| formula | space group | system | functional | remark | result |
|---|---|---|---|---|---|
| monoclinic As2 Nb1 | No. 12 | - | r2SCAN+SOC | The undoped crystal's own electrons and holes change the coefficient by 10 μV/K or more up to 10²⁰ per cm³ at 300 K, up to 10²¹ at 600 K and up to 10²¹ at 900 K, and the second set's often at heavier doping and lower temperature too. Those values, of which some even have their sign reversed, hang on the overlap, and on giving electrons and holes the same relaxation time. r2SCAN can close a real gap. HSE06 gives these bands no gap | undoped conductivity over relaxation time (best conducting, 300 K) 30 ×10¹⁸ per Ω m s; undoped conductivity over relaxation time (best conducting, 600 K) 39 ×10¹⁸ per Ω m s; undoped conductivity over relaxation time (best conducting, 900 K) 51 ×10¹⁸ per Ω m s; undoped conductivity over relaxation time (second, 300 K) 20 ×10¹⁸ per Ω m s; undoped conductivity over relaxation time (second, 600 K) 27 ×10¹⁸ per Ω m s; undoped conductivity over relaxation time (second, 900 K) 35 ×10¹⁸ per Ω m s |
| Cu2CdSiTe2Se2 | Fmm2 | - | r2SCAN+SOC | The undoped crystal's own electrons and holes change the coefficient by 10 μV/K or more up to 10¹⁸ per cm³ at 600 K and up to 10¹⁹ at 900 K, and the second set's often at heavier doping and lower temperature too. Those values, of which some even have their sign reversed, hang on the gap, and on giving electrons and holes the same relaxation time. r2SCAN usually makes a gap too narrow. HSE06 gives these bands a gap of 1.08 eV | undoped conductivity over relaxation time (300 K) 4.2e-05 ×10¹⁸ per Ω m s; undoped conductivity over relaxation time (600 K) 0.023 ×10¹⁸ per Ω m s; undoped conductivity over relaxation time (900 K) 0.26 ×10¹⁸ per Ω m s |
| trigonal Fr1 Nb1 O8 V2 | No. 164 | - | r2SCAN+U | - | mean on site force constant (Fr) 26 N/m; mean on site force constant (Nb) 416 N/m; mean on site force constant (V) 785 N/m; mean on site force constant (O) 239 N/m |
| orthorhombic S2 Sb2 Se1 | No. 62 | - | r2SCAN+rVV10 | - | percent change of axes for 1 percent of volume (a) 0.90; percent change of axes for 1 percent of volume (b) 0.13; percent change of axes for 1 percent of volume (c) -0.04 |
| Ca2TiSiO6 | Fm-3m | Ca 2p core level, reference: calcium, in space group 225 | DFT-r2SCAN | - | binding energy from the valence band top 345.10 eV; binding energy shift -1.10 eV; initial state part of the shift -3.47 eV; screening part of the shift 2.38 eV |
| tetragonal I1 K1 O4 | No. 88 | p-type conduction | r2SCAN+SOC | The holes are so heavy that they may hop rather than move in bands, which the calculation assumes | highest power factor over relaxation time (300 K) 11 ×10¹⁰ W/(m K² s); highest power factor over relaxation time (600 K) 12 ×10¹⁰ W/(m K² s); highest power factor over relaxation time (900 K) 13 ×10¹⁰ W/(m K² s) |
| cubic B6 Ba1 | No. 221 | - | DFT-r2SCAN | without LO-TO splitting | top optical phonon 1118 cm⁻¹ |
| monoclinic B3 La1 O10 Sr4 | No. 8 | - | DFT-r2SCAN | signs depend on the cell's orientation | Pockels coefficient (r33) 1.32 pm/V; Pockels coefficient (r53) 1.26 pm/V; Pockels coefficient (r62) -1.25 pm/V; Pockels coefficient (r42) -1.06 pm/V; Pockels coefficient (r21) -1.04 pm/V; Pockels coefficient (r31) 0.85 pm/V |